Calculated properties

ordered TiMnCoSn0.5Ge0.5 in P-4m2 / r2SCAN+rVV10 / excess enthalpy over a mechanical mixture of F-43m TiMnCoGe and F-43m TiMnCoSn: 19.93 meV atom⁻¹
ordered TiMnCoSn0.75Ge0.25 in P-43m / BLYP (remark: doubtful: it includes the strain energy of another functional's geometry) / excess enthalpy over a mechanical mixture of F-43m TiMnCoGe and F-43m TiMnCoSn: 10.74 meV atom⁻¹